DFT results

Compound, Symmetry, Case, Theory, Volume per atom [A^3/atom]
monoclinic F3Rn, "P21/c, #14", -, PET-MAD-S 1.6+D3(BJ) (machine-learned potential), 18.5
tetragonal Pb4Se3SnTe2, "I4mm, #107", +2% biaxial strain in the (001) plane, DFT (PBEsol), 31.3